1. α-cristobalite SiO2(101) with single silanols (one OH per surface Si) at 4.9 per nm², reaction O-Cu(acac)* + H2 → O-CuH* + Hacac (co-reactant's ligand exchange; following O-H* + Cu(acac)2 → O-Cu(acac)* + Hacac; the grafted Cu is bonded to one O of the surface), 1.63 nm² surface cell: r2SCAN+rVV10 Cu-H bond length of the newly formed bond in the product 1.50 Å